Computed values

HSE06 run on interstitial O in a stack of monoclinic HfO2(010) between TiN(001) electrodes with 3.7 more O per nm², 10.4 Å from the electrode's outer plane at interface 1, in the monoclinic HfO2, 9.4×10¹³ per cm² (remark: one site in one model; the defect moves or rebonds away from this site) finished: defect charge state q at the Fermi level of the electrode = -2 e, electron transfer to the electrode from the defect (QTAIM/Bader), number of electrons = -0.85, closest-neighbor bond length of the O atom, to Hf = 2.02 Å, QTAIM atomic charge of O = -1.33 e
r2SCAN run on an O vacancy in a stack of monoclinic ZrO2(010) between TiN(001) electrodes with 5.5 more O per nm², 7.1 Å from the electrode's outer plane at interface 2, in the monoclinic ZrO2, at a site bonded to 4 Zr, 9.2×10¹³ per cm² (remark: one site in one model; another charge is nearly as low) finished: defect charge state q at the Fermi level of the electrode = 1 e, electron transfer to the electrode from the defect (QTAIM/Bader), number of electrons = 0.36, shortest distance across the vacancy, Zr-Zr = 3.59 Å